First-principles data

compound & functional & remark & result \\
\hline
one O atom on free-standing monolayer 1H-MoS2 with O in place of one S of the upper face & rev-vdW-DF2 on r2SCAN+rVV10 geometries & r2SCAN+rVV10 missed the one such barrier measured; bonds of the sheet break open; changing places with one of the sheet's atoms may be far easier; partly strain, at r2SCAN+rVV10's lattice constant & energy relative to the free atom (at the transition state for passing through) -0.39 eV; energy relative to ½ O2 (at the transition state for passing through) 2.67 eV; energy relative to an adatom on the pristine sheet (at the transition state for passing through) 3.23 eV \\
one Mo atom on free-standing pristine monolayer 1H-WSe2, at 4% biaxial tension & rev-vdW-DF2 on r2SCAN+rVV10 geometries & the same calculation in r2SCAN+rVV10 missed its lab check; may not be converged & energy relative to the free atom (at the transition state for passing through) -1.17 eV \\